formula & symmetry & functional & theoretical lowest direct bandgap [eV] \\
\hline
KUCl4 & C2/c, monoclinic & HSE & 0.85 \\